Calculated properties

| Compound | Space group | Method | Remark | Result |
|---|---|---|---|---|
| (110)-oriented LiPN2 surface | Pna21, orthorhombic | r2SCAN | may be polar | surface energy 2.3 J/m2 |
| (001)-oriented tetragonal PdBi2 surface | - | r2SCAN+rVV10 | - | surface energy 0.4 J/m2 |
| (0001)-oriented TiRe4OsN2 surface | P-6m2, hexagonal | r2SCAN | - | surface energy 2.9 J/m2 |
| MoS2, doped with 10^17.85 cm⁻³ P, grown at 680 °C with anion share 0.65 | - | VASP (PBEsol with hybrid band edges) | - | log10 of the holes per cm³ 16.37; log10 of the solubility per cm³ 17.20; supersaturation 0.209 eV |
| HfSeS | P2/m | r2SCAN+rVV10 | - | density 5.10 g/cm³; energy above competing phases 71 meV/atom; cohesive energy 5.76 eV/atom |
| BaPd2 | Imma | r2SCAN+rVV10 | - | density 8.23 g/cm³; energy above competing phases 241 meV/atom; cohesive energy 4.12 eV/atom; states at Fermi level 0.28 per eV per atom |
| CaSbO2I | Cmmm, orthorhombic | r2SCAN | - | calculated least direct gap 2.99 eV |
| Cs2Cu5Au13 | C2/m, monoclinic | PBE | - | density 11.44 g/cm³; energy above competing phases 38 meV/atom; cohesive energy 3.01 eV/atom; states at Fermi level 0.30 per eV per atom |
| CaBi2 | Cmcm, orthorhombic | PBE | - | formation energy -0.5 eV/atom |
| TiN: the TiN(001) surface with 1 N, 1 Si and 1 Ti added, structure 5eaa61 | - | Our DFT code (PBEsol) | - | energy from the start -3.58 eV |
| YReB2 | Pnma, orthorhombic | r2SCAN+rVV10 | - | net magnetic moment 0.0 μB/atom |
| ClV⁺ in 3C-SiC with side Sn and back Ge at (+0.83, +2, −2)% strain | - | r2SCAN hyperfine tensor | - | dipolar coupling b of ¹³C at C1 20.6 MHz |